DFT results

Q: What does r2SCAN+U give for a neutral vacancy on the oxygen sublattice in pyrochlore Mn2Tl2O7?
A: The change in net magnetic moment per vacancy is 1.87 μB.

Task: estimate the r2SCAN+U result for a neutral vacancy on the oxygen sublattice in Cr2CuO7 [#5].
Answer: change in net magnetic moment per vacancy -2 μB

Task: estimate the r²SCAN result for a neutral Ni vacancy in Sc2Ni3Sn2 [R3m].
Answer: change in net magnetic moment per vacancy 0.22 μB

Task: estimate the r2SCAN+U result for a neutral vacancy on the oxygen sublattice in MoLiO2 [#12].
Answer: change in net magnetic moment per vacancy 0.00 μB

Q: What does r²SCAN give for a neutral Al vacancy in LiBe2AlSe4 [Pc]?
A: The change in net magnetic moment per vacancy is 1 μB.

Q: What does r²SCAN give for a neutral vacancy on the oxygen sublattice in double perovskite TaLuBa2O6?
A: The change in net magnetic moment per vacancy is 0.00 μB.

Q: What does r²SCAN give for a neutral vacancy on the cadmium sublattice in CdSr2As2 [#36]?
A: The change in net magnetic moment per vacancy is 0.00 μB.

Q: What does r²SCAN give for a neutral vacancy on the aluminum sublattice in sinhalite (AlMgBO4)?
A: The change in net magnetic moment per vacancy is 1 μB.

Q: What does GGA-PBEsol give for a neutral vacancy on the oxygen sublattice in SnBaAs2O6 [#166]?
A: The change in net magnetic moment per vacancy is 0.00 μB.

Task: estimate the r²SCAN result for a neutral vacancy on the silicon sublattice in BeLiSi3N5 [#4].
Answer: change in net magnetic moment per vacancy 0.00 μB

Task: estimate the GGA-PBEsol result for a neutral vacancy on the nitrogen sublattice in Th2Ni2LaN5 [#71].
Answer: change in net magnetic moment per vacancy 0.00 μB

Task: estimate the r²SCAN result for a neutral vacancy on the selenium sublattice in TiCu2Cs2Se4 [#132].
Answer: change in net magnetic moment per vacancy 0.00 μB

Task: estimate the r²SCAN result for a neutral vacancy on the oxygen sublattice in perovskite GaNdO3 (remark: 4f moments left out).
Answer: change in net magnetic moment per vacancy 0.00 μB

Q: What does r²SCAN give for a neutral vacancy on the oxygen sublattice in pyrochlore Cd2Sb2O7?
A: The change in net magnetic moment per vacancy is 0.00 μB.

Task: estimate the r²SCAN result for a neutral O vacancy in MgGa2O4 [R3m].
Answer: change in net magnetic moment per vacancy 0.00 μB

Task: estimate the r2SCAN+rVV10 result for a neutral Cl vacancy in Tl3InCl4 [Im-3m].
Answer: change in net magnetic moment per vacancy 0.00 μB

Task: estimate the r²SCAN result for a neutral N vacancy in La5Si3N9 [Cmce].
Answer: change in net magnetic moment per vacancy 0.00 μB

Q: What does r2SCAN+rVV10 give for a neutral Cd vacancy in CdAlBSe4 [I-4]?
A: The change in net magnetic moment per vacancy is 2 μB.

Task: estimate the r²SCAN result for a neutral vacancy on the oxygen sublattice in Fe2SrBaO6 [#123].
Answer: change in net magnetic moment per vacancy 1.62 μB

Q: What does r2SCAN+rVV10 give for a neutral vacancy on the sulfur sublattice in Ta2PdS6 [#12]?
A: The change in net magnetic moment per vacancy is 0.00 μB.

Task: estimate the GGA-PBEsol result for a neutral vacancy on the silicon sublattice in Li2SiO3 [#20].
Answer: change in net magnetic moment per vacancy 0.00 μB

Q: What does r2SCAN+rVV10 give for a neutral vacancy on the cadmium sublattice in Al2BeCdSe5 [#1]?
A: The change in net magnetic moment per vacancy is 0.00 μB.

Task: estimate the r2SCAN+rVV10 result for a neutral Cl vacancy in TlCl [Pm-3m].
Answer: change in net magnetic moment per vacancy 0.00 μB

Task: estimate the r2SCAN+U result for a neutral vacancy on the oxygen sublattice in MnNi2NaO6 [#5].
Answer: change in net magnetic moment per vacancy 0.00 μB